HISS run on YNi₂Ga₂C (space group P4/mmm) finished: bulk modulus B = 155 GPa
r2SCAN run on AlP (space group P42/mnm) finished: bulk modulus B = 84 GPa [experiment: AlP (F-43m): bulk modulus 95 GPa]
MACE-MPA-0 (machine-learned potential) run on MgCdZn2O4 (space group R3m) finished: bulk modulus B = 109 GPa
SevenNet-0 (machine-learned potential) run on ScZn₄Al (space group F4̄3m) finished: bulk modulus B = 80 GPa